{"formula": "monoclinic hafnium dioxide", "sg": "P2_1/c, #14", "case": "S(O)–Nb(Hf) complex, minimum-energy configuration at every charge state", "xc": "HSE", "remark": "the supercell may bias an open shell's anisotropy; not checked against measurements", "(0/-1) charge transition level above the VBM at -1.5% hydrostatic volume change [eV]": 4.323, "(0/-1) charge transition level above the VBM at +1.5% hydrostatic volume change [eV]": 4.240, "ε(0/-1) − E_VBM at -2% biaxial (001) strain [eV]": 4.432, "ε(0/-1) − E_VBM at +2% biaxial (001) strain [eV]": 4.161, "thermodynamic transition level ε(0/-1) relative to the valence band maximum, uniaxial stress along [100] giving -1% strain [eV]": 4.323, "thermodynamic transition level ε(0/-1) relative to the valence band maximum, uniaxial stress along [100] giving +1% strain [eV]": 4.223}
{"formula": "low-cristobalite SiO2(101) (single-silanol coverage: 4.9 nm⁻²)", "case": "band of the O-H stretch of OH bonded to Si (one mode per cell) at the reacting site before the step Mg-O-H* + HfCl4 → Mg-O-HfCl3* + HCl (earlier: MgCp2 binds at O-H and loses Cp as CpH, then H2O replaces the grafted group's Cp with OH, releasing CpH), simulation cell of 1.6 nm²", "xc": "GGA-PBEsol", "remark": "not checked against measurements; other bonds also changed, which the equation doesn't show", "out-of-plane IR intensity per cell [km/mol]": 2.4}
{"formula": "amorphous InGaZnO_x (In/Ga/Zn molar ratio 3/1/1)", "case": "In atom (bonded to 6 O; 3.98 Å from the defect) at an O vacancy holding two H (charge +2; as one H on metal and a hydroxyl; the missing O was bonded to 2 In and 1 Ga; nearest metals Ga at 1.7 Å, In at 2.3 Å, In at 2.9 Å, In at 3.3 Å and Zn at 3.4 Å)", "xc": "r²SCAN", "remark": "not checked against measurements; a learned potential made the glass; includes a lasting rearrangement of the glass; without the cell's charged background, about 0.2 eV higher per unit of positive charge; with the core hole its sign may differ", "In 1s binding energy shift in the initial-state approximation, relative to the In mean in the pristine film [eV]": 0.36, "In 1s binding energy shift without final-state effects, relative to the same atom in the absence of the defect [eV]": -0.09}
{"formula": "a free-standing (100) film of 6 cation layers cut from antipolar orthorhombic (Pbca) Hf0.5Zr0.5O2", "case": "indexed on a 10.0 × 5.2 × 5.1 Å cell, Hf and Zr in alternate planes, with 2 HF taken up on each face per 27 Å² cell", "xc": "r2SCAN+rVV10", "remark": "not checked against measurements; the bare film is only metastable; sensitive to the arrangement of H", "Δ(E_vac − E_VBM) relative to the bare film (bulk VBM, mean of the two faces) [eV]": 0.21}
{"formula": "conversion of surface-bound cyclo[C(CH2CH3)(O)CHCHCHCH] to cyclo[C(CH2CH3)(O)CHCCHCH] by O adatoms, with OH* as co-product, on Ir(100)", "xc": "rev-vdW-DF2", "remark": "not checked against measurements", "reaction energy for separately adsorbed reactants and products [eV]": 0.28}
{"formula": "monoclinic zirconium oxide", "sg": "P2_1/c, #14", "case": "Sc(Zr)–N(O) complex, charge -1, spin 1/2, on the O site with 4 Zr at a mean 2.21 Å, about C1 symmetry, nucleus: O with 2 Zr at 2.05 to 2.13 Å and 1 Sc at 2.07 Å, 2.64 Å from the atom with the most spin", "xc": "HSE", "remark": "this charge is never the stable one", "p-projected spin magnetization within the atom's PAW sphere [electrons]": 0.035}
{"formula": "gas-phase oxidative addition Rh(C2H4)2(acac) + HI → RhH(C2H4)2(acac)I", "case": "acac: acetylacetonate", "xc": "transition-state theory with Eckart tunneling on PW6B95-D3(BJ)//ωB97X-D3(BJ)", "remark": "the same calculation in ωB97M-V missed its lab check on rates; part of the path wasn't followed, so the barrier may be higher; may be far slower at low pressure", "log10 k at 100 °C (high-pressure limit, k in cm³ molecule⁻¹ s⁻¹)": -15.5, "log10 k at 200 °C (high-pressure limit, k in cm³ molecule⁻¹ s⁻¹)": -15.1, "log10 k at 300 °C (high-pressure limit, k in cm³ molecule⁻¹ s⁻¹)": -14.9, "log10 k at 400 °C (high-pressure limit, k in cm³ molecule⁻¹ s⁻¹)": -14.7}
{"formula": "amorphous In-Zn-O (In:Zn = 1:5) containing one interstitial N2 molecule", "case": "Fermi energy at the conduction band edge, relative to gaseous N2", "xc": "HISS", "remark": "a learned potential made the glass; not checked against measurements; without dispersion", "standard deviation of the defect formation energy over void-adjacent sites (q = 0) [eV]": 0.56}
{"formula": "CH3CH2OH(ads) → CH2CH2OH(ads) + H(ads) on Mo(110) at a (CH3)3CN precoverage of 2.9 nm⁻²", "case": "A = 1.75 nm²", "xc": "harmonic transition-state theory on optB88-vdW//rev-vdW-DF2", "remark": "the same calculation in rev-vdW-DF2 missed its lab check on clean surfaces' barriers", "log10 of the forward rate constant in s⁻¹ at 200 °C": 1.7, "log10 of the forward rate constant in s⁻¹ at 300 °C": 3.5, "log10 of the forward rate constant in s⁻¹ at 400 °C": 4.7, "log10(k_rev/s⁻¹) at 300 °C, per site at unit coverages": 2.3, "log10 of the reactive sticking coefficient at 300 °C, neglecting site blocking by the layer": -7.4}
{"formula": "Cu", "sg": "Fm-3m", "case": "Co-Co pair (Co on Cu's site), 108-site supercell, 2.52 Å apart, on lattice sites 2.53 Å apart, sharing 4 host neighbours, parallel moments", "xc": "PBEsol on rescaled r2SCAN geometries", "remark": "the same calculation in r2SCAN missed its lab check on indium's pairs in Cu and Ag", "binding energy (positive for attraction) [eV]": 0.179}
{"formula": "reaction Al(iPr-amd)(C2H5)2* → Al(C2H5)2* + iPr-amd* on Al/Cu-terminated η2-CuAl(001) (axes b < c < a)", "case": "iPr-amd: N,N'-diisopropylacetamidinate", "xc": "harmonic transition-state theory on RPBE//rev-vdW-DF2", "remark": "the reactant is unbound in this method, so this means little", "log10 of the forward rate constant in s⁻¹ at 200 °C": 13.0, "log10 of the forward rate constant in s⁻¹ at 300 °C": 13.1, "log10 of the forward rate constant in s⁻¹ at 400 °C": 13.1}
{"formula": "reaction Al(CH3)2Cl* → Al(CH3)2* + Cl* on Al/Ni-terminated NiAl(110) precovered with 3.0 (EtCp) per nm²", "case": "A = 1.64 nm²", "xc": "harmonic transition-state theory on RPBE//rev-vdW-DF2", "remark": "it may split as it lands; getting through the layer probably has a higher barrier; may be too fast, as any rise to the separated fragments isn't counted; the reactant is unbound in this method, so this means little", "log10 of the forward rate constant in s⁻¹ at 200 °C": -1.1, "log10 of the forward rate constant in s⁻¹ at 300 °C": 1.1, "log10 of the forward rate constant in s⁻¹ at 400 °C": 2.7}
{"formula": "reaction TiCpCl3* → Ti(cyclo[CCHCHCHCH])Cl3* + H* on Al-terminated γ-TiAl(110) precovered with 6.6 H per nm²", "case": "A = 1.37 nm²", "xc": "r2SCAN+rVV10//rev-vdW-DF2", "remark": "the same calculation in rev-vdW-DF2 missed its lab check on clean surfaces' barriers; the layer has a lower arrangement that the search missed; the energy of spin polarization is rev-vdW-DF2's; counts from the reactant's rearranged layer; the top may be too high, as its layer is in a higher form than the reactant's; the slab's lower magnetic state isn't used", "apparent activation barrier, referenced to the gas-phase reactant [eV]": -0.51}
{"formula": "one oxygen atom introduced into the amorphous Ti38B25N37 structure", "case": "single cell, highest saddle point on the lowest-barrier percolation path, Ti neighbors at 1.82, 1.85 and 1.91 Å, no ZPE correction", "xc": "PBEsol on rescaled r2SCAN geometries", "remark": "not checked against measurements; for H in metallic glasses such barriers are mostly above the measured ones; a learned potential made the glass", "energy barrier to permeation per permeating atom measured from gas-phase O2 (S = 1) [eV]": -0.77}
{"formula": "Pt(111)/w-AlN(0001)/Pt(111) capacitor in short circuit", "case": "8 cation planes thick, fcc Pt strained to fit the film, abrupt single-domain model, with 1/3 N added for each outermost cation at its top interface, polarized toward the top interface", "xc": "TASK on r2SCAN+rVV10 geometries", "remark": "not checked against measurements; an electrode reconstructed; an electrode reconstructed in the reference capacitor", "shift in the top-electrode electron injection barrier, referenced to the stoichiometric interface [eV]": -0.53}
{"formula": "cubic yttrium(III) oxide", "sg": "Ia-3, #206", "case": "O(i)–Zr(Y) complex, minimum-energy configuration at every charge state", "xc": "HSE", "remark": "not checked against measurements", "formation energy change ΔE_form at the VBM for defect charge +1 and a -1.5% hydrostatic change in cell volume [meV]": 9, "formation energy change ΔE_form at the VBM for defect charge +1 and a +1.5% hydrostatic change in cell volume [meV]": -8, "formation energy relative to the unstrained crystal at -2% biaxial strain in the (001) plane, most stable orientation, defect charge +1, Fermi energy at the valence band edge [meV]": -25, "formation energy relative to the unstrained crystal at +2% biaxial strain in the (001) plane, most stable orientation, defect charge +1, Fermi energy at the valence band edge [meV]": -29, "formation energy at -1% strain under [110] uniaxial stress relative to the unstrained crystal, charge state +1, energetically most favourable orientation, Fermi level at the valence band maximum [meV]": -36, "formation energy at +1% strain under [110] uniaxial stress relative to the unstrained crystal, charge state +1, energetically most favourable orientation, Fermi level at the valence band maximum [meV]": -53}
{"formula": "(111) face of Cu2O with no preadsorbed species", "case": "etch step Br2(g) → 2 Br (each on 1 Cu), with the surface's Cu-Cu formed, and Cu-Cu and Cu-Cu parted (Br2 breaking its Br-Br bond), in-plane cell area of 1.24 nm²", "xc": "r2SCAN+rVV10", "remark": "the surface is metastable, as it has a lower form; charges from the smooth valence density", "Σq_Bader (gas-derived atoms, products adsorbed) [e]": -0.93}
{"formula": "hexagonal rhenium", "sg": "P6_3/mmc, #194", "case": "point defect Li(Re)", "xc": "r²SCAN", "QTAIM atomic charge q(Li) [e]": 0.82, "local magnetic moment on Li [μB]": 0, "V_rel [Å3]": -2.2, "nearest Li–Re separation [angstrom]": 2.73}
{"formula": "amorphous In-Zn oxide (In:Zn = 1:1)", "case": "In atom (bonded to 6 O at 2.12 to 2.30 Å), defect-free, quenched sample 6", "xc": "r2SCAN with semicore states", "remark": "such values missed their lab check, which had only other elements; a learned potential made the glass", "C_Q (e²qQ/h) of ¹¹⁵In [MHz]": -177}
{"formula": "HF2⁻ attack on a GaCl2(H2O)-NHGa(OH)2(H2O) cluster representing GaN with Ga–N bond rupture in aqueous medium", "case": "3 additional explicit H₂O, etchant at 1 mol L⁻¹, path starting with binding of the new group at the metal center", "xc": "B3LYP-D4/C-PCM", "remark": "this method missed its lab check; the metal has fewer neighbors than in many solids, so may react far more easily than its film; the metal may hold too few waters; ωB97M-V's barriers on metals are below measured ones; forms with a further bridge, which can be much lower, were left out", "increase in Gibbs energy at 25 °C across the pair of points setting the barrier in ωB97M-V [kJ mol⁻¹]": 57.8}
{"formula": "Mn at the (20-21)[1-210] symmetric tilt grain boundary in hcp Ru", "case": "substituting for Ru, 4.18 solute atoms per nm²", "xc": "GGA-PBEsol", "Mn dopant magnetic moment [μB]": 2.76}
{"formula": "alpha-aluminium oxide", "case": "point defect Mo(i), charge +1, spin 1/2, about Ci symmetry, nucleus: O with 4 Al at 1.88 to 2.14 Å and 1 Mo at 2.12 Å, 2.12 Å from the atom with the most spin, mean of 2 alike", "xc": "PBEsol on HSE06 geometries", "¹⁷O isotropic hyperfine coupling constant [MHz]": 2.08, "anisotropic ¹⁷O hyperfine coupling constant b (A∥ = a + 2b) [MHz]": -4.15, "oxygen-17 quadrupole coupling constant (QCC) [MHz]": 1.72, "local spin population from Voronoi analysis [electrons]": 0.038}
{"formula": "Ge(100)-(2×1), with one H on each dimer atom, after adsorbing 4.7 HCl per nm²", "case": "1.28 nm² cell", "xc": "HSE06//r2SCAN+rVV10", "remark": "a rebuilt layer, which a real surface needn't reach; r2SCAN+rVV10 missed its lab check on level shifts", "ΔV_vac relative to the unmodified surface, referenced to the bulk-like potential in the slab interior [eV]": 1.07}
{"formula": "N2O on the bare AlN(10-10) surface", "case": "not dissociated, surface concentration 1.08E14 cm-2", "xc": "rev-vdW-DF2//r2SCAN+rVV10", "remark": "not checked against measurements", "adsorption energy (negative if bound) [eV]": -1.64}